Q: What does MS-B86bl give for a Ge_Si center in Os2YbSi2 (No. 139) (1/10 substitution) (remark: doubtful: it includes the strain energy of another functional's geometry)?
A: The substitutional energy is 0.46 eV.

Q: What does vdW-DF3-opt1 give for a Pb_In center in ordered Nb2In0.5Ga0.5B (No. 187) (1/4 substitution) (remark: doubtful: it includes the strain energy of another functional's geometry)?
A: The substitutional energy is 0.25 eV.